Simulation summary

When cubic Ba$_3$MgSi$_2$O$_8$ (Fd-3) is calculated with r²SCAN, the ΔE$_f$ is -3.03 eV/atom.
When cubic Ca$_2$Pd$_6$B (Fm-3m) is calculated with PBEsol, the net spin moment is 0.00 μ_B/atom.
We ran r²SCAN on the (001) surface plane of orthorhombic YInTiO$_5$ (Pnma) and found that its surface formation energy is 1.08 J/m^2.
We ran HSE06 on tetragonal Ta$_2$Co$_2$GaSb (P-4m2) and found that its calculated minimum direct band gap is 1.06 eV.
We ran HSEsol on triclinic Cs$_{24}$Sn$_7$As$_2$Te$_{23}$ (P1) and found that its ΔE$_f$ is -0.93 eV/atom.
We ran r²SCAN on pyrochlore yttrium ruthenate and found that its density is 6.25 g/cm^3, its decomposition energy (negative if stable) is -19 meV per atom and its cohesive energy is 6.16 eV/atom.
We ran r²SCAN on the (010) surface of GaSnTaO6 (Pbcn) and found that its surface formation energy is 1.20 J/m^2.
When KCu3Ni3Sc(P2O7)4 (P2) is calculated with HSEsol (remark: the magnetic order is undecided), the maximum magnetic moment on an individual atom is 1.74 μB, the magnetisation μ$_{0M}$ is 0.02 T and the E(lowest non-FM order) − E(FM) is -3 meV per magnetic atom.
When the (11-20) surface plane of trigonal Pt$_2$Ga$_3$ (P-3m1) (sites: 2) is calculated with RPA, on RPBE's structures, the H adsorption energy (RPA) is -0.08 eV, the RPA adsorption energy of CO is -0.59 eV and the atomic hydrogen adsorption energy minus CO adsorption energy within the random-phase approximation (RPA) is 0.51 eV.
When the (001) surface of TaNi2Te2 (Pnma) (no spin) is calculated with r²SCAN, the surface formation energy is 0.04 J/m^2.
When SiP (R3m) is calculated with r²SCAN, the ΔE$_f$ is -0.18 eV/atom. Experimentally, SiP (Cmc21) has a formation enthalpy of -61.9 kJ/mol, or -0.321 eV/atom (298 K).
When monoclinic Y$_2$Al$_2$C$_3$ (C2/m) is calculated with r²SCAN, the ΔE$_f$ is -0.41 eV/atom.